Calculated properties

formula  symmetry  system  theory  remark  γ$_{surf}$ [J m⁻²]
(120) CdCu$_{2}$Se$_{4}$Si surface  Pmn2$_{1}$  -  r2SCAN+rVV10  -  0.37
(041) Au$_{2}$Ba$_{3}$Sn$_{3}$ surface  Cmcm  -  r2SCAN  -  0.59
Y4MgAg3  Pmmm  (112) surface  r2SCAN  -  1.06
(011) Al$_{4}$C$_{4}$Si surface  Pnma  -  r2SCAN  -  1.90
Zr4GaC2  Cmcm  (130) surface  r2SCAN  -  1.79
(100) BN$_{3}$Zr$_{4}$ surface  Pm$\bar{3}$m  -  r2SCAN  -  1.56
(11$\bar{2}$0) MgN$_{3}$Nb$_{2}$ surface  P6$_{3}$/mcm  -  r2SCAN  -  2.32
La3RhSn  Pnma  (102) surface  r2SCAN  -  0.87
(10$\bar{1}$7) N$_{4}$Sc$_{5}$ surface  R$\bar{3}$m  -  r2SCAN  -  1.51
(21$\bar{3}$0) Ni3Sn-type AlLa$_{3}$ surface  -  -  r2SCAN  -  0.87
(331) D03 triiron silicide surface  -  -  r2SCAN  -  2.30
(10$\bar{1}$1) calcium chloride hydroxide surface  P6$_{3}$mc  -  r2SCAN+rVV10  perhaps lowered by a distortion  0.71
(10$\bar{1}$) GeScTe$_{4}$ surface  P$\bar{1}$  -  r2SCAN+D4  -  0.23
(310) ordered Ga$_{0.25}$Al$_{0.75}$P surface  P$\bar{4}$3m  -  r2SCAN  -  1.29
(100) BiRhSr surface  Pnma  -  r2SCAN  -  0.76
(11$\bar{2}$2) AuKTe surface  P6$_{3}$/mmc  -  r2SCAN+rVV10  -  0.40
(20$\bar{1}$) C$_{2}$N$_{3}$Sc$_{8}$ surface  C2/m  -  r2SCAN  -  1.29
(112) AsCu$_{3}$Te$_{4}$ surface  I$\bar{4}$2m  -  r2SCAN  -  0.31
(010) CNbTi$_{3}$ surface  C2/m  -  r2SCAN  -  2.00
(001) ordered GeSe$_{0.5}$S$_{0.5}$ surface  P2$_{1}$/m  -  r2SCAN+rVV10  -  0.24
Ta4GaSi  I422  (321) surface  r2SCAN  -  2.85
(130) Ag$_{5}$Ca$_{2}$ surface  Ibam  -  r2SCAN  -  0.74
(10$\bar{2}$) OS$_{2}$Y$_{2}$ surface  P2$_{1}$/c  -  r2SCAN  -  0.79
(001) perovskite IrO$_{3}$Sr surface  Pnma  -  r2SCAN  -  1.32